{"compound": "Mg4AlIn3", "space_group": "R-3m", "method": "DFT-PBE", "remark": "doubtful: it includes the strain energy of another functional's geometry", "excess enthalpy over a mechanical mixture of R-3m MgAl and R-3m MgIn [meV atom⁻¹]": 19.66}